monoclinic hafnium oxide [P2_1/c], Cu at an interstitial site (Cu_{i}), net spin moment: 0 μB for charge +3, 1 μB for charge +2 by HISS (remark: such values missed their lab check) → E_em for electron capture at q = +3 (vertical, if radiative) 4.48 eV